We ran r²SCAN on CuCd₂P₂O₈ (space group P1̄) and found that its magnetic moment is 0.08 μB/atom.

When MgAs4 (space group P21/c) is calculated with HSE, the median energy of the optical transitions is 4.548 eV.

We ran MACE-MPA-0 (machine-learned potential) on neutral Ag_Co (next to 4 Ag, 6 Co and 2 Ni) in AgNi₃Co₄ (space group P2/m) (32 atoms per supercell, pure elements as reference) and found that its formation energy is 0.74 eV.

When neutral V_Ga in GaCsSe₂ (space group C2/c) (32-atom simulation cell) is calculated with r2SCAN+D3(BJ)-ATM, the net spin moment of the cell is 1 μB and the largest spin moment on one atom is 0.248 μB.

When the InRh₂Ba (112̄0) surface (space group R3̄m) (film 9.2 angstroms in thickness) is calculated with vdW-DF-C09, the density of states within about 0.2 eV of the Fermi level is 0.712 states/eV per atom.

We ran r²SCAN on the SnPd₆Te₂ (100) surface (space group I4mm) (film 6.0 angstroms in thickness) and found that its density of states within about 0.2 eV of the Fermi level is 0.500 states/eV per atom.

When PtSnS₃Se (space group Cm) is calculated with HSE06+D3(BJ), the calculated widest gap near the Fermi level is 1.298 eV and the calculated gap between filled and empty levels is 1.298 eV.

We ran r²SCAN on a neutral Cu-on-La antisite in LaCu2InO4 (space group P-3m1) (32-atom cell) and found that its calculated widest gap near the Fermi level is 0.505 eV and its calculated gap between filled and empty levels is 0.505 eV.

We ran r2SCAN+D3(BJ)-ATM on the (001) face of barium bismuth oxyborate (BaBiBO₄) (space group C2/m) (film 12.8 angstroms in thickness) and found that its ionization potential is 5.67 eV.

We ran r²SCAN on AlGa₂Ag₃Se₆ (space group I4̄) and found that its electron effective mass is 0.12 m_e.

When Sn substituting for As in a sheet of Co2AsTe2 (1 in 7) is calculated with mBEEF, the density of states within about 0.4 eV of the Fermi level is 0.373 states/eV per atom.

We ran EV93 on TiNb2Cu12 (space group I4/m) and found that its density of states within about 0.4 eV of the Fermi level is 0.584 states/eV per atom.

When vanadium substituting for Zr in rock-salt zirconium nitride (space group Fm3̄m) (V doping level: 3.7%) is calculated with r²SCAN, the density of states within about 0.4 eV of the Fermi level is 0.305 states/eV per atom, the spin polarisation near the Fermi level is 0.64 %, the net spin moment of the cell is 1.609 μB and the largest spin moment on one atom is 1.999 μB.

We ran MS1 on P_O (3-fold site) in a sheet of palladium selenite (PdSeO₃) (1/18 substitution) (remark: doubtful) and found that its electron affinity is 4.13 eV.

When Ru_Mo in copper molybdate-III (space group P1̄) (1/4 substitution) is calculated with HSE (remark: not the ground state; doubtful), the calculated widest gap near the Fermi level is 1.583 eV, the calculated gap between filled and empty levels is 1.583 eV, the net spin moment of the cell is 2 μB and the largest spin moment on one atom is 1.230 μB.

We ran MACE-MPA-0 (machine-learned potential) on Pd3PtP2Te6 (space group P-3m1) and found that its formation energy is -0.24 eV/atom.

We ran r2SCAN+rVV10 on the (001) surface of BaCaPb (space group P4/nmm) (8.4 Å film) and found that its ionization potential is 2.23 eV.

When neutral Cᵢ in Ga₁₀NiCoSc₂ (space group P4/mmm) (28-atom simulation cell) is calculated with LDA, the density of states within about 0.4 eV of the Fermi level is 0.349 states/eV per atom.

When Zn substituting for Al (site 2 of 4) in Hf3NbAl8 (space group Cm) (1 in 24) is calculated with HSE, the substitution energy is -0.21 eV.

We ran r2SCAN+SOC on the (100) surface of SrHfPt (space group P4/nmm) (11.7 Å film) and found that its density of states within about 0.2 eV of the Fermi level is 1.139 states/eV per atom.

When neutral V_Nb in Nb₂Ta₂Hf (space group R3̄m) (35 atoms per supercell, pure elements as reference) is calculated with HSE (remark: doubtful: it includes the strain energy of another functional's geometry), the formation energy is 1.64 eV.

We ran r²SCAN on ordered Mg₀.₂Cd₀.₄Hg₀.₄O (space group C2/m) and found that its density is 9.268 g/cm³, its mean distance to the nearest neighbour is 2.216 Å, its lattice constant a is 10.52 Å, its lattice constant b is 4.644 Å, its lattice constant c is 7.260 Å and its β of the conventional cell is 132.5 °.

We ran r²SCAN on the (001) surface of SiN2 (space group Pa-3) (11.1 Å film) and found that its share of 589 nm light that the free film absorbs is 0.000 % and its share of 193 nm light that the free film absorbs is 9.013 %.

When the AgRhMg₆ (100) surface (space group I4/mmm) (film 6.8 angstroms in thickness) is calculated with rev-vdW-DF2 (remark: doubtful: it includes the strain energy of another functional's geometry), the surface energy is 0.94 J/m2.

We ran r2SCAN+D3(BJ) on a 2D sheet of CdPbBr₂I₂ (space group C2/m) (number of layers: 4) and found that its cleavage energy is 0.19 J/m2.

We ran HSE on the Al₂GaP₃ (010) surface (space group Cmc2₁) (film 10.0 angstroms in thickness) and found that its electron affinity is 3.50 eV.

We ran rVV10 on Fe₂ThGe₂ (space group I4/mmm) and found that its density of states within about 0.2 eV of the Fermi level is 0.659 states/eV per atom.

We ran vdW-DF on the (311) face of cuprous oxide (Cu₂O) (space group Pn3̄m) (film 7.6 angstroms in thickness) (remark: doubtful: it includes the strain energy of another functional's geometry) and found that its surface energy is 1.31 J/m2.

When ZnPtCoMn (space group F4̄3m) is calculated with r²SCAN, the lattice constant a is 5.971 Å.

When SrMg2Rh (space group R3m) is calculated with GGA-PBEsol, the formation energy is -0.19 eV/atom.

We ran HSE on Cd_Ru in CsCl-type ruthenium aluminide (1/16 substitution) and found that its density of states within about 0.4 eV of the Fermi level is 0.461 states/eV per atom.

When Ni₄MgP₂ (space group P4₂/mnm) is calculated with r²SCAN, the density of states within about 0.4 eV of the Fermi level is 0.511 states/eV per atom.